Calculated properties

[PBE0@PBE] GeS, 2D form, biaxially strained in plane by -2.4%: CBM depth below vacuum = 2.9 eV
[HSE06 hybrid DFT] Sb₂Se₂Te, 2D form, biaxially strained in plane by -1.5% (remark: doubtful): CBM depth below vacuum = 4.5 eV
[HSE06@PBE] GeI₂, 2D form: CBM depth below vacuum = 3.3 eV
[DFT (PBEsol)] SnHfO₃, 2D form: CBM depth below vacuum = 2.1 eV